Computed values

| Formula | System | Functional | Remark | Transition-state destabilisation relative to the clean surface, both energies referenced to the gas (positive = less stable) [eV] |
|---|---|---|---|---|
| the reaction Ru(C2H5)Cp(CO)2* → Ru(CH3CH)Cp(CO)2* + H* on Ru(10-15) precovered with 8.9 CO per nm² | 1.69 nm² cell | optB88-vdW//rev-vdW-DF2 | the same calculation in rev-vdW-DF2 missed its lab check on clean surfaces' barriers; it binds differently on the clean surface | 0.70 |
| CH₃OH(ad) → CH₂OH(ad) + H(ad) on EtCp/Rh(111) (EtCp precoverage 1.9 × 10¹⁴ cm⁻²) | slab cell with a surface area of 1.57 nm² | RPBE//rev-vdW-DF2 | it binds differently on the clean surface; the clean surface's cell may differ in width | 0.35 |